Q: What does hybrid DFT (HSE06) give for SnCaBa (space group Pnma)?
A: The calculated lowest direct bandgap is 0.69 eV and the calculated fundamental gap including spin–orbit effects is 0.58 eV.

Task: estimate the hybrid DFT (HSE06) result for V4Cu3AgO12 (space group Im-3).
Answer: calculated lowest direct bandgap 1.28 eV